First-principles data

At the GFN1-xTB (tight binding) level, B$_{2}$NP [Cmm2, orthorhombic] (at a pressure of 6 GPa) shows a V/N of 10.9 A^3/atom. According to r2SCAN meta-GGA, NbSiO$_{4}$ [Cmmm, orthorhombic] has a V/N of 9.7 A^3/atom.